GLLB-SC gives BeBrCl in Ima2 a mean electron effective mass of 0.54 m_e.
LDA predicts that ordered Ga0.75Al0.25P0.25As0.75 in Amm2 (under uniaxial strain of +0.8% in the [010] direction) has a mean electron effective mass of 0.07 m_e.
TPSS gives Pd3Nb2Se8 in Pbam a mean electron effective mass of 0.49 m_e.
r2SCAN predicts that SnSi3O8 in Cmmm has a mean electron effective mass of 0.37 m_e.
PBEsol gives Sc2Ga2AlN5 in R3m a mean electron effective mass of 0.35 m_e.
PBE+D3(BJ) gives Cd5HgS5Se in P3m1 (under 0.5 GPa pressure) a mean electron effective mass of 0.08 m_e.
PBE gives eldfellite (NaFeS2O8) (remark: doubtful) a mean electron effective mass of 2.73 m_e.
PBE predicts that Ge2SiN4 in Cc (at 8 GPa) has a mean electron effective mass of 0.34 m_e.